Calculated properties

Compound; Space group; System; Functional; Remark; Energy of formation [eV]
RuPdSi4; R-3m, rhombohedral; neutral Si-on-Ru antisite, 24-atom cell, μ_i = μ_i(pure element); PBE; -; 1.83
Ge3Si3N8; Pm, monoclinic; neutral Ge vacancy defect (site 1 of 3), 28-atom cell, μ_i = μ_i(pure element); PBEsol; doubtful; 9.28
Ga2SbAs; Pmm2; neutral Ga vacancy (next to 1 As and 3 Sb), 24-atom cell, from the pure elements; LDA; doubtful; 2.03
Hf2SSe3; P3m1; neutral S interstitial, under -2% of biaxial strain in the (0001) plane, 24-atom cell, from the pure elements; PBE+D3(BJ); doubtful; 1.36
SnWS2TeSe; P3m1, trigonal; neutral Se vacancy defect, 24-atom cell, μ_i = μ_i(pure element); vdW-DF-cx; doubtful: it includes the strain energy of another functional's geometry; 0.55
GaAlO3; R32, rhombohedral; neutral O vacancy defect (site 2 of 2), 40-atom cell, μ_i = μ_i(pure element); MACE-MPA-0 (machine-learned potential); -; 6.72
Ga5Al3As8; P3m1, trigonal; neutral As-on-Ga antisite (site 2 of 5), 48-atom cell, μ_i = μ_i(pure element); SevenNet-l3i5 (machine-learned potential); -; 1.09
GaBP2; R3m, rhombohedral; neutral P-on-Ga antisite, 28-atom cell, μ_i = μ_i(pure element); r2SCAN; -; 1.76
Pt2Pd2GeSi; Pmmm; neutral Pt vacancy, 24-atom cell, from the pure elements; PBEsol; -; 1.52
In4GaSb5; R3m; neutral Ga interstitial, 30-atom cell, from the pure elements; r2SCAN; doubtful: it includes the strain energy of another functional's geometry; 1.76
Pt3TeSe5; Cm, monoclinic; neutral Pt vacancy defect (next to 6 Se), 27-atom cell, μ_i = μ_i(pure element); PET-OMAD-S (machine-learned potential); doubtful: it includes the strain energy of another functional's geometry; 2.06
Mg3Zn2S5; I4/mmm, tetragonal; neutral S vacancy defect (next to 4 Mg and 2 Zn), 50-atom cell, μ_i = μ_i(pure element); PBEsol; -; 2.89
Ru5Ir; R32, rhombohedral; neutral Ir vacancy defect, supercell size: 24 atoms, chemical potential limit: Ir-rich; PBEsol; -; 3.33
In3AlP3As; R3m, rhombohedral; neutral P vacancy defect, 32-atom cell, μ_i = μ_i(pure element); PBE; -; 2.67
RuIn2; Fddd, orthorhombic; neutral H in an interstitial position, supercell size: 24 atoms, chemical potential limit: In-rich; PET-OMat-S (machine-learned potential); -; 0.37
HfZrTiN3; Imm2, orthorhombic; neutral Ti-on-Hf antisite, 30-atom cell, μ_i = μ_i(pure element); PET-OMAD-S (machine-learned potential); -; 0.14